TiFeMgO4 (P4122, No. 91) was studied in r2SCAN+U, where its modulus of rigidity equals 65.5 GPa, its elastic modulus (E) equals 173 GPa, its Poisson's coefficient ν equals 0.32, its calculated density equals 4.17 g/cc, its B equals 163 GPa and its Ranganathan–Ostoja-Starzewski anisotropy index equals 0.92.
Ca4Cu2Ag5 (P2/m) was studied in DFT-r2SCAN, where its modulus of rigidity equals 20.0 GPa, its elastic modulus (E) equals 52.9 GPa, its Poisson's coefficient ν equals 0.32, its calculated density equals 5.52 g/cc, its B equals 49.5 GPa and its Ranganathan–Ostoja-Starzewski anisotropy index equals 0.51.
Within r2SCAN+rVV10, CoCaSi (P4/nmm, No. 129) is found to have a modulus of rigidity of 40.2 GPa, an elastic modulus (E) of 93.9 GPa, a Poisson's coefficient ν of 0.17, a calculated density of 3.75 g/cc, a B of 27.5 GPa and a Ranganathan–Ostoja-Starzewski anisotropy index of 5.5.
Within DFT-r2SCAN, Zn9PdRu2 (P4/mmm, No. 123) is found to have a modulus of rigidity of 38.3 GPa, an elastic modulus (E) of 106 GPa, a Poisson's coefficient ν of 0.38, a calculated density of 9.16 g/cc, a B of 147 GPa and a Ranganathan–Ostoja-Starzewski anisotropy index of 6.2.